- hexagonal ZrW₃N₆ (P6₃/mcm): r²SCAN energy of formation -0.8 eV/atom
- tetragonal Zn₂PBr (I4̄2d): the study of doping limits (r²SCAN, against HSE06's band edges) p-type doping limit above the valence-band top 0.75 eV, n-type doping limit below the conduction-band bottom 0.86 eV, lower doping limit 0.75 eV